Computed values

Formula  Symmetry  Theory  Volume [Å³/atom]
MnFeSi2  Fm-3m  r2SCAN  10.3